Simulation summary

Zn(NH2)F [I2_12_12_1, #24] by r²SCAN+rVV10 -> shear modulus G 13 GPa, Young's modulus of elasticity 34 GPa